Simulation summary

We ran HSE06@PBE on the (100) ordered Cd$_{0.5}$Hg$_{0.5}$S surface [Pmn2$_{1}$, No. 31] (film thickness 6.3 Å) and found that its valence band maximum below the vacuum level is 6.59 eV.
When the (11$\bar{2}$0) ordered Sc$_{0.75}$In$_{0.25}$N surface [R$\bar{3}$m, No. 166] (film thickness 6.4 Å) is calculated with PBEsol, the valence band maximum below the vacuum level is 4.02 eV.
When an atomically thin sheet of lead monoselenide (PbSe) [Cmcm, No. 63] (3 ML) is calculated with HSE06@PBE, the valence band maximum below the vacuum level is 4.78 eV.
When a (10$\bar{1}$0) slab of zinc monoxide (ZnO) (~14 Å thick) is calculated with PBE, the valence band maximum below the vacuum level is 5.79 eV.
We ran PBE+D3(BJ) on the (0001) α-quartz silicon(IV) oxide surface [P3$_{2}$21, No. 154] (film thickness 12.7 Å) and found that its valence band maximum below the vacuum level is 8.35 eV. Experiment gives SiO2 (amorphous) an ionisation energy of 9.4 eV.
When an atomically thin sheet of 1T-stannic sulfide (4 ML) is calculated with PBE+D3, the valence band maximum below the vacuum level is 6.61 eV. As measured, SnS2 (P-3m1) has an ionisation energy of 6.44 eV (single crystal, 300 K, slight surface contamination, possible band bending, XPS).
When a sheet of PbSeO3 [P21/m] (1 layer) is calculated with HSE06@PBE, the valence band maximum below the vacuum level is 6.85 eV.
When the (11$\bar{2}$0) PbSnSSe surface [R3m, No. 160] (film thickness 4.3 Å) is calculated with r2SCAN+rVV10, the valence band maximum below the vacuum level is 4.93 eV.
We ran r2SCAN on a sheet of MoSTe [R3m] (1 layer) (remark: doubtful) and found that its valence band maximum below the vacuum level is 6.06 eV.
We ran HSE06@PBE on the (100) ordered Ge$_{0.5}$Si$_{0.5}$O$_{2}$ surface [Pmn2$_{1}$, No. 31] (film thickness 8.4 Å) and found that its valence band maximum below the vacuum level is 8.29 eV.
We ran PBE on the (010) ScAlGaN$_{3}$ surface [C2/c, No. 15] (film thickness 4.6 Å) and found that its valence band maximum below the vacuum level is 4.06 eV.
We ran PBEsol on the (11$\bar{2}$0) ordered In$_{0.2}$Ga$_{0.8}$P surface [R3m, No. 160] (film thickness 7.8 Å) and found that its valence band maximum below the vacuum level is 5.35 eV.
When the (10-10) surface of wurtzite ZnTe [P63mc] (11.1 Å film) is calculated with PBEsol, the valence band maximum below the vacuum level is 5.17 eV. When ZnTe (F-43m) is measured, the ionisation energy is 5.79 eV.
We ran revTPSS on the (11-20) surface of MgHgSeTe [P3m1] (8.9 Å film) and found that its valence band maximum below the vacuum level is 5.75 eV.
When the (010) ordered In$_{0.75}$Ga$_{0.25}$Sb surface [Cm, No. 8] (film thickness 4.6 Å) is calculated with PBE, the valence band maximum below the vacuum level is 4.82 eV.
When the (010) SnSi$_{5}$ surface [Imm2, No. 44] (H-capped slab of thickness 5.9 Å) is calculated with r2SCAN, the valence band maximum below the vacuum level is 4.46 eV.
When the (110) surface of Mg3Zn2O5 [I4/mmm] (8.6 Å film) is calculated with PBE, the valence band maximum below the vacuum level is 5.01 eV.
We ran PBE on the (11$\bar{2}$0) ordered Sn$_{0.25}$Si$_{0.25}$Ge$_{0.5}$ surface [R3m, No. 160] (H-capped slab of thickness 4.2 Å) and found that its valence band maximum below the vacuum level is 5.01 eV.
We ran r2SCAN+D3(BJ) on an atomically thin sheet of ordered In$_{0.5}$Ga$_{0.5}$S [P6$_{3}$mc, No. 186] (2 ML) (remark: doubtful) and found that its valence band maximum below the vacuum level is 6.65 eV.
When the (0001) hexagonal lutetium sesquioxide surface (film thickness 11.4 Å) is calculated with PBEsol, the valence band maximum below the vacuum level is 6.46 eV.
We ran PBEsol on the (11$\bar{2}$0) BeMgO$_{2}$ surface [P3m1, No. 156] (film thickness 4.5 Å) and found that its valence band maximum below the vacuum level is 5.52 eV.
When the (11$\bar{2}$0) Sn$_{3}$SeTe$_{2}$ surface [P$\bar{3}$m1, No. 164] (film thickness 4.5 Å) is calculated with HSE06, the valence band maximum below the vacuum level is 5.05 eV.
When an atomically thin sheet of CdSnS$_{2}$ [R3m, No. 160] (3 ML) is calculated with rev-vdW-DF2 (remark: doubtful), the valence band maximum below the vacuum level is 6.45 eV.
We ran PBEsol on the (11$\bar{2}$0) In$_{5}$N$_{2}$P$_{3}$ surface [R3m, No. 160] (film thickness 3.9 Å) and found that its valence band maximum below the vacuum level is 5.46 eV.